1. Ba2Bi3 (Immm), under biaxial strain of +2% in the (001) plane: r²SCAN (remark: without LO-TO splitting) highest Γ-point phonon frequency 100 cm⁻¹
2. Mo2TaTi (F-43m): PBEsol (remark: without LO-TO splitting) highest Γ-point phonon frequency 269 cm⁻¹
3. SbNO (P32): r²SCAN (remark: without LO-TO splitting) highest Γ-point phonon frequency 867 cm⁻¹
4. LuY4 (I4/m): PBEsol (remark: without LO-TO splitting) highest Γ-point phonon frequency 135 cm⁻¹
5. CdSnO3 (P21/m), -1.5% uniaxial strain along [010]: r²SCAN (remark: without LO-TO splitting) highest Γ-point phonon frequency 683 cm⁻¹
6. MoPt2 (Immm), under biaxial strain of -1.6% in the (100) plane: r²SCAN (remark: without LO-TO splitting) highest Γ-point phonon frequency 196 cm⁻¹
7. Se2Te4Zr3 (P-3m1): r²SCAN+D3(BJ) (remark: without LO-TO splitting) highest Γ-point phonon frequency 241 cm⁻¹
8. Al3Ba3Ge2O14Sb (P321), keeping the Ba3Ga3Ge2SbO14 lattice: PBEsol (remark: without LO-TO splitting) highest Γ-point phonon frequency 825 cm⁻¹